- trigonal Hf$_{4}$In$_{3}$C$_{2}$Cl$_{2}$ [P$\bar{3}$m1, trigonal]: r²SCAN+rVV10 signed spin polarisation of the current (majority +, minority −) 0.0 %, rms group velocity of electrons at the Fermi energy 7.05 10⁵ m/s, minimum plasma frequency over all directions 0.29 eV, bulk resistivity times mean free path, ρ$_{0λ}$ 30.4 10⁻¹⁶ Ω m², minimum ρλ over the transport axes 20.4 10⁻¹⁶ Ω m², plasma frequency maximized over polarization directions 4.36 eV
- tetragonal SrNi$_{2}$P$_{2}$ [I4/mmm, tetragonal]: r2SCAN meta-GGA signed spin polarisation of the current (majority +, minority −) 0.0 %, minimum plasma frequency over all directions 3.04 eV, plasma frequency maximized over polarization directions 5.59 eV, bulk resistivity times mean free path, ρ$_{0λ}$ 10.8 10⁻¹⁶ Ω m², minimum ρλ over the transport axes 8.3 10⁻¹⁶ Ω m², ρ × λ (worst-case axis) 26.7 10⁻¹⁶ Ω m²
- tetragonal KIr$_{2}$As$_{2}$ [I4/mmm, tetragonal]: r²SCAN+rVV10 signed spin polarisation of the current (majority +, minority −) 0.0 %, rms group velocity of electrons at the Fermi energy 6.24 10⁵ m/s, minimum plasma frequency over all directions 1.82 eV, bulk resistivity times mean free path, ρ$_{0λ}$ 25.6 10⁻¹⁶ Ω m², minimum ρλ over the transport axes 18.8 10⁻¹⁶ Ω m², ρ × λ (worst-case axis) 96.0 10⁻¹⁶ Ω m²
- Y3Zn11 [Immm]: r²SCAN+rVV10 signed spin polarisation of the current (majority +, minority −) 0.0 %, rms group velocity of electrons at the Fermi energy 5.33 10⁵ m/s, minimum plasma frequency over all directions 3.49 eV, bulk resistivity times mean free path, ρ$_{0λ}$ 16.3 10⁻¹⁶ Ω m², minimum ρλ over the transport axes 11.6 10⁻¹⁶ Ω m², ρ × λ (worst-case axis) 22.2 10⁻¹⁶ Ω m²
- As2 Nd1 Pd2 [I4/mmm]: r²SCAN+rVV10 signed spin polarisation of the current (majority +, minority −) 0.0 %, rms group velocity of electrons at the Fermi energy 6.90 10⁵ m/s, minimum plasma frequency over all directions 4.12 eV, bulk resistivity times mean free path, ρ$_{0λ}$ 17.9 10⁻¹⁶ Ω m², minimum ρλ over the transport axes 14.0 10⁻¹⁶ Ω m², ρ × λ (worst-case axis) 20.8 10⁻¹⁶ Ω m²
- orthorhombic V$_{3}$AsN [Cmcm, orthorhombic]: r²SCAN+rVV10 signed spin polarisation of the current (majority +, minority −) 0.0 %, rms group velocity of electrons at the Fermi energy 2.66 10⁵ m/s, minimum plasma frequency over all directions 2.86 eV, bulk resistivity times mean free path, ρ$_{0λ}$ 14.8 10⁻¹⁶ Ω m², minimum ρλ over the transport axes 13.7 10⁻¹⁶ Ω m², ρ × λ (worst-case axis) 16.8 10⁻¹⁶ Ω m²
- rhombohedral Ni$_{3}$HgSnS$_{2}$ [R$\bar{3}$m, rhombohedral]: r2SCAN meta-GGA signed spin polarisation of the current (majority +, minority −) 0.0 %
- monoclinic Sr$_{3}$Ge$_{2}$N$_{2}$ [P2$_{1}$/m, monoclinic]: GGA-PBEsol signed spin polarisation of the current (majority +, minority −) 0.0 %, ratio of the largest to the intermediate principal plasma frequency 5.2
- orthorhombic Ti$_{2}$NiN [Cmcm, orthorhombic]: r2SCAN meta-GGA signed spin polarisation of the current (majority +, minority −) 0.0 %, minimum plasma frequency over all directions 3.25 eV, plasma frequency maximized over polarization directions 3.88 eV, bulk resistivity times mean free path, ρ$_{0λ}$ 11.0 10⁻¹⁶ Ω m², minimum ρλ over the transport axes 10.3 10⁻¹⁶ Ω m², ρ × λ (worst-case axis) 12.5 10⁻¹⁶ Ω m²
- Mn3CuAu [I4mm]: r2SCAN meta-GGA signed spin polarisation of the current (majority +, minority −) 0.0 %, minimum plasma frequency over all directions 1.22 eV, plasma frequency maximized over polarization directions 4.81 eV, bulk resistivity times mean free path, ρ$_{0λ}$ 17.2 10⁻¹⁶ Ω m², minimum ρλ over the transport axes 11.9 10⁻¹⁶ Ω m², ρ × λ (worst-case axis) 137.9 10⁻¹⁶ Ω m²
- antiperovskite Ti$_{3}$InN: r2SCAN meta-GGA signed spin polarisation of the current (majority +, minority −) 0.0 %, minimum plasma frequency over all directions 1.02 eV, plasma frequency maximized over polarization directions 1.02 eV, bulk resistivity times mean free path, ρ$_{0λ}$ 67.0 10⁻¹⁶ Ω m², minimum ρλ over the transport axes 67.0 10⁻¹⁶ Ω m², ρ × λ (worst-case axis) 67.0 10⁻¹⁶ Ω m²
- tetragonal TaVAl$_{6}$ [P4/mmm, tetragonal]: r2SCAN meta-GGA signed spin polarisation of the current (majority +, minority −) 0.0 %, minimum plasma frequency over all directions 1.43 eV, plasma frequency maximized over polarization directions 1.54 eV, bulk resistivity times mean free path, ρ$_{0λ}$ 77.4 10⁻¹⁶ Ω m², minimum ρλ over the transport axes 61.2 10⁻¹⁶ Ω m², ρ × λ (worst-case axis) 89.2 10⁻¹⁶ Ω m²
- monoclinic Y$_{2}$RuGe$_{2}$ [C2/m, monoclinic]: r2SCAN meta-GGA signed spin polarisation of the current (majority +, minority −) 27 %, minimum plasma frequency over all directions 1.65 eV, plasma frequency maximized over polarization directions 2.25 eV, bulk resistivity times mean free path, ρ$_{0λ}$ 35.0 10⁻¹⁶ Ω m², minimum ρλ over the transport axes 26.8 10⁻¹⁶ Ω m², ρ × λ (worst-case axis) 48.6 10⁻¹⁶ Ω m²
- hexagonal CaCdZn$_{4}$ [P$\bar{6}$m2, hexagonal]: r2SCAN meta-GGA signed spin polarisation of the current (majority +, minority −) 0.0 %, minimum plasma frequency over all directions 5.46 eV, plasma frequency maximized over polarization directions 6.51 eV, bulk resistivity times mean free path, ρ$_{0λ}$ 13.5 10⁻¹⁶ Ω m², minimum ρλ over the transport axes 12.0 10⁻¹⁶ Ω m², ρ × λ (worst-case axis) 14.5 10⁻¹⁶ Ω m²
- LaCuSb2 [P4/nmm]: r²SCAN+rVV10 signed spin polarisation of the current (majority +, minority −) 0.0 %, rms group velocity of electrons at the Fermi energy 7.91 10⁵ m/s, minimum plasma frequency over all directions 1.50 eV, bulk resistivity times mean free path, ρ$_{0λ}$ 21.0 10⁻¹⁶ Ω m², minimum ρλ over the transport axes 15.1 10⁻¹⁶ Ω m², ρ × λ (worst-case axis) 93.1 10⁻¹⁶ Ω m²
- orthorhombic CaPtCd [Pnma, orthorhombic]: r2SCAN meta-GGA signed spin polarisation of the current (majority +, minority −) 0.0 %, minimum plasma frequency over all directions 4.24 eV, plasma frequency maximized over polarization directions 4.55 eV, bulk resistivity times mean free path, ρ$_{0λ}$ 17.9 10⁻¹⁶ Ω m², minimum ρλ over the transport axes 17.2 10⁻¹⁶ Ω m², ρ × λ (worst-case axis) 19.5 10⁻¹⁶ Ω m²
- orthorhombic Y$_{3}$Os$_{2}$Ge$_{3}$ [Cmcm, orthorhombic]: r2SCAN meta-GGA signed spin polarisation of the current (majority +, minority −) 0.0 %, minimum plasma frequency over all directions 1.64 eV, plasma frequency maximized over polarization directions 2.72 eV, bulk resistivity times mean free path, ρ$_{0λ}$ 36.2 10⁻¹⁶ Ω m², minimum ρλ over the transport axes 23.1 10⁻¹⁶ Ω m², ρ × λ (worst-case axis) 51.6 10⁻¹⁶ Ω m²
- tetragonal Na$_{4}$AuBi$_{5}$ [P4/mmm, tetragonal]: r²SCAN+rVV10 signed spin polarisation of the current (majority +, minority −) 0.0 %, rms group velocity of electrons at the Fermi energy 10.65 10⁵ m/s, minimum plasma frequency over all directions 1.79 eV, bulk resistivity times mean free path, ρ$_{0λ}$ 14.1 10⁻¹⁶ Ω m², minimum ρλ over the transport axes 9.9 10⁻¹⁶ Ω m², ρ × λ (worst-case axis) 91.6 10⁻¹⁶ Ω m²
- LuSc3Sn3 [R3c]: r2SCAN meta-GGA signed spin polarisation of the current (majority +, minority −) 0.0 %, minimum plasma frequency over all directions 0.72 eV, plasma frequency maximized over polarization directions 0.72 eV, bulk resistivity times mean free path, ρ$_{0λ}$ 229.8 10⁻¹⁶ Ω m², minimum ρλ over the transport axes 229.3 10⁻¹⁶ Ω m², ρ × λ (worst-case axis) 230.7 10⁻¹⁶ Ω m²
- NbNi6Al [P63/mmc]: r2SCAN meta-GGA signed spin polarisation of the current (majority +, minority −) 0.0 %, minimum plasma frequency over all directions 2.33 eV, plasma frequency maximized over polarization directions 2.82 eV, bulk resistivity times mean free path, ρ$_{0λ}$ 37.4 10⁻¹⁶ Ω m², minimum ρλ over the transport axes 26.1 10⁻¹⁶ Ω m², ρ × λ (worst-case axis) 47.8 10⁻¹⁶ Ω m²
- orthorhombic ZrTeI [Pmmn, orthorhombic]: r²SCAN+rVV10 signed spin polarisation of the current (majority +, minority −) 0.0 %
- trigonal InNb$_{2}$CS$_{2}$ [P$\bar{3}$m1, trigonal]: r²SCAN+rVV10 signed spin polarisation of the current (majority +, minority −) 0.0 %
- orthorhombic Sr$_{2}$OsN$_{3}$ [Imm2, orthorhombic]: r2SCAN meta-GGA signed spin polarisation of the current (majority +, minority −) 0.0 %, minimum plasma frequency over all directions 0.19 eV, ħω_p,max (r2SCAN) 5.33 eV, bulk resistivity times mean free path, ρ$_{0λ}$ 47.1 10⁻¹⁶ Ω m², minimum ρλ over the transport axes 16.1 10⁻¹⁶ Ω m², rms group velocity of electrons at the Fermi energy 9.37 10⁵ m/s
- tetragonal Zr$_{5}$TlSb$_{2}$ [I4/mcm, tetragonal]: r²SCAN+rVV10 signed spin polarisation of the current (majority +, minority −) 0.0 %, rms group velocity of electrons at the Fermi energy 3.20 10⁵ m/s, minimum plasma frequency over all directions 1.69 eV, bulk resistivity times mean free path, ρ$_{0λ}$ 25.6 10⁻¹⁶ Ω m², minimum ρλ over the transport axes 13.1 10⁻¹⁶ Ω m², ρ × λ (worst-case axis) 49.0 10⁻¹⁶ Ω m²